First-principles data

Q: What does r²SCAN give for monoclinic Cs2TlCuVTe4 in C2?
A: The V/N is 41.2 Å³/atom.

Q: What does r²SCAN give for orthorhombic Mn3Co in Immm?
A: The V/N is 12.9 Å³/atom.

Task: estimate the r²SCAN result for triclinic Cs6TlGaSb4 in P-1.
Answer: κL along the highest-κ direction at 300 K (r2SCAN, BTE) 0.21 W/(m·K)

Q: What does r²SCAN give for BeAlAsTe in P3m1?
A: The electronic part of the relative permittivity at the r²SCAN level is 7.60.